Computed values

HSE06 gives SrLuCuSe2S (Cmc21) a mean nearest-neighbour distance of S of 2.317 Å. r2SCAN+D3(BJ) gives In2Al4Se3S3 (Cm) a mean nearest-neighbour distance of S of 2.316 Å and a mean nearest-neighbour distance of Se of 2.409 Å. r2SCAN gives ordered Ca2SiSe3.5S0.5 (Pm) a mean nearest-neighbour distance of S of 2.142 Å and a mean nearest-neighbour distance of Se of 2.276 Å. HSE06 predicts that BaSrTiS4 (P21/m) has a mean nearest-neighbour distance of S of 2.240 Å.